{"formula": "Mn dissolved interstitially in amorphous silicon nitride SiN:H with 20% H", "case": "charge state 0, averaged over cells", "xc": "PBEsol on r2SCAN geometries", "remark": "not checked against measurements; the glass is a bond-switching model; a lower path may be missing; the guest binds to a flaw of the glass in some cells", "barrier to diffuse 10 Å from its lowest-energy site [eV]": 2.48}
{"formula": "interstitial Ge atom in Si-rich hydrogenated amorphous silicon nitride (a-SiN:H) containing 13 at.% H", "case": "charge state 0, averaged over cells", "xc": "PBEsol on r2SCAN geometries", "remark": "not checked against measurements; the glass is a bond-switching model", "barrier to diffuse 10 Å from its lowest-energy site [eV]": 3.04}
{"formula": "additional manganese atom in the amorphous HfO₂ matrix", "case": "charge state +2, averaged over cells", "xc": "DD-PBE0 on r2SCAN geometries", "remark": "not checked against measurements; a learned potential made the glass", "barrier to diffuse 10 Å from its lowest-energy site [eV]": 3.10}
{"formula": "additional gallium atom in the amorphous La₂O₃ matrix", "case": "charge state +3, averaged over cells", "xc": "DD-PBE0 on r2SCAN geometries", "remark": "not checked against measurements; a learned potential made the glass", "barrier to diffuse 10 Å from its lowest-energy site [eV]": 3.36}